DFT results

Compound & Symmetry & Case & Functional & Remark & Result \\
\hline
CF2 adsorbed on bare WC(0001), ending in W & - & coverage 1.14 per nm², intact & r²SCAN+rVV10 & this method missed its lab check; at best metastable, as a reacted form is lower in r2SCAN+rVV10 & adsorption energy (negative if bound) -2.91 eV \\
θ-TaN & P$\bar{6}$m2 & diffusion of tantalum-site zirconium via tantalum vacancies, path: the lowest for long-range travel & RPBE & a rival form or path lies close; not checked against measurements & lowest principal value of the saddle's elastic dipole less the ground state's orientation average (positive if it expands the crystal) -0.5 eV; middle principal value of the saddle's elastic dipole less the ground state's orientation average (positive if it expands the crystal) 1.6 eV; highest principal value of the saddle's elastic dipole less the ground state's orientation average (positive if it expands the crystal) 18.0 eV \\
Sb adatom on Nb(110) & - & - & r²SCAN+rVV10 & - & distance to the nearest Nb atom (at the easiest hop's saddle) 2.74 Å; height above the clean surface's outermost atom (at the easiest hop's saddle) 2.17 Å; Bader charge (at the easiest hop's saddle) -0.72 e; magnitude of its Hirshfeld spin moment (at the easiest hop's saddle) 0.00 μB \\
a-InGaZnO (In:Ga:Zn = 4:1:1) & - & O atom (bonded to 2 In, 1 Ga and 1 Zn; 3.36 Å from the defect) at an O vacancy holding one H (charge +1; as H on metal; the missing O was bonded to 2 In, 1 Ga and 1 Zn; nearest metals Ga at 1.9 Å, In at 2.3 Å, Zn at 2.5 Å, In at 2.7 Å and In at 3.9 Å) & LAK on r²SCAN geometries & such values missed their lab check; a learned potential made the glass; the sign means little, as η is near 1 & quadrupole coupling C_Q of ¹⁷O -1.58 MHz \\
zincblende Si$_{0.5}$Ge$_{0.5}$ & - & cobalt on the silicon site (Co$_\text{Si}$), an ordered alloy, charge -1, spin 1, about Cs symmetry, nucleus: Ge with 1 Co at 2.36 Å and 3 Si at 2.39 to 2.40 Å, 2.36 Å from the atom with the most spin & DD-PBE0 on HSE06 geometries & - & net spin on the atom (in its Voronoi cell) 0.075 electrons \\
amorphous InGaZnO$_4$ & - & Ga atom (bonded to 4 O; 2.92 Å from the defect) at an O vacancy (charge +2; the missing O was bonded to 2 Ga and 1 Zn; nearest metals Zn at 2.1 Å, Ga at 2.4 Å, Zn at 2.9 Å, Ga at 2.9 Å and In at 3.1 Å) & LAK on r²SCAN geometries & such values missed their lab check; a learned potential made the glass & quadrupole coupling C_Q of ⁷¹Ga 18.3 MHz \\
Ni$_3$Si & Pm$\bar{3}$m & potassium on the nickel site (K$_\text{Ni}$), Δμ$_i$ ≤ 0 and vacancy E$_f$ ≥ 0 as the only bounds on the rich limits, no limits from other compounds & optB86b-vdW on r²SCAN geometries & not checked against measurements & solution energy (Ni-rich, K from bulk K) 6.29 eV; solution energy (Si-rich, K from bulk K) 5.69 eV \\
one Se atom on free-standing graphene with a trivacancy & - & at the penetration transition state & r²SCAN+rVV10 & bonds of the sheet break open & net spin moment 2 μB \\